Computed values

| Compound | Space group | Case | Functional | Remark | Result |
|---|---|---|---|---|---|
| orthorhombic YFeC2 | Amm2, No. 38 | - | r²SCAN | - | largest site-resolved magnetic moment 1.80 μ_B; saturation magnetization 0.00 T; abs(P(EF)) 0.00 %; energy of the lowest non-ferromagnetic order relative to the ferromagnetic state -29 meV per magnetic atom |
| monoclinic Li3YMn2Zr2N6 | Cm, No. 8 | - | HSE | - | computed band-gap energy 2.25 eV |
| triclinic Sn2NbSiS6 | P1, No. 1 | - | r2SCAN+rVV10 | - | theoretical density 4.04 g/cm³; formation energy with respect to competing phases 42 meV per atom; E_coh 4.47 eV atom⁻¹; Fermi-level density of states 0.17 per eV per atom |
| monoclinic CaReSiO5 | C2/c, No. 15 | - | r²SCAN | - | atomic volume 12.0 Å³ per atom |
| triclinic YCrMoN4 | P-1, No. 2 | - | r²SCAN | - | computed smallest direct gap 0.28 eV |
| orthorhombic Y3ThSbO5 | Imm2, No. 44 | (013) surface plane | r²SCAN | - | surface energy γ 0.89 J m⁻² |
| cubic SrVO3 | Pm-3m, No. 221 | double counting: fixed, bands: r2scan, kelvin: 600 | r2SCAN+DMFT at 600 K with a fixed double counting, paramagnetic | - | PM-state E_gap (DMFT) 0.0 eV; largest long-lived local moment of the paramagnet along a single axis from dynamical mean-field theory 0.35 μ_B; max. local √⟨m_z²⟩ (DMFT) 1.59 μ_B |
| orthorhombic V7W2Ge | Cmmm, No. 65 | - | r²SCAN | - | atomic volume 13.9 Å³ per atom |
| tetragonal TaRe2C | I4/mmm, No. 139 | - | r²SCAN | - | theoretical density 17.79 g/cm³; formation energy with respect to competing phases 125 meV per atom; E_coh 7.92 eV atom⁻¹; Fermi-level density of states 0.51 per eV per atom |
| orthorhombic BaPdO2 | Cmcm, No. 63 | - | HSE | - | computed smallest direct gap 2.47 eV |
| tetragonal Ca12La3SmO14 | P4mm, No. 99 | - | r²SCAN | 4f levels left out | computed band-gap energy 0.00 eV |
| Co3Ru4Al | Im-3m | - | r²SCAN | - | largest site-resolved magnetic moment 2.29 μ_B; saturation magnetization 1.24 T; abs(P(EF)) 18 %; energy of the lowest non-ferromagnetic order relative to the ferromagnetic state 33 meV per magnetic atom |
| hexagonal Mn7As3 | P6_3mc, No. 186 | - | r2SCAN+rVV10 | - | E_form -0.24 eV atom⁻¹ |
| tetragonal FeTiSnO6 | P4_2nm, No. 102 | - | r2SCAN+U+rVV10 | - | largest site-resolved magnetic moment 3.51 μ_B; saturation magnetization 0.48 T; energy of the lowest non-ferromagnetic order relative to the ferromagnetic state 20 meV per magnetic atom |
| monoclinic GeRuTeO7 | P2_1/c, No. 14 | - | r2SCAN+rVV10 | - | largest site-resolved magnetic moment 0.93 μ_B; saturation magnetization 0.00 T; energy of the lowest non-ferromagnetic order relative to the ferromagnetic state -193.4 meV per magnetic atom |
| Ge2SiO6 | I-42d | - | HSE | - | computed band-gap energy 6.36 eV |